Calculated properties

formula & system & functional & remark & In 1s BE shift (initial state only) vs. mean In BE of the defect-free film [eV] & initial-state indium 1s core-electron binding energy minus that of the same atom without the defect [eV] \\
\hline
amorphous InGaZnO4 & In atom (bonded to 6 O; 3.36 Å from the defect) at an O vacancy holding two H (charge 0; as two H on metals; the missing O was bonded to 3 In and 1 Ga; nearest metals Ga at 1.7 Å, In at 2.1 Å, In at 2.3 Å, In at 2.6 Å and Zn at 3.4 Å) & DFT (r2SCAN) & not checked against measurements; a learned potential made the glass; with the core hole its sign may differ & -0.09 & -0.09 \\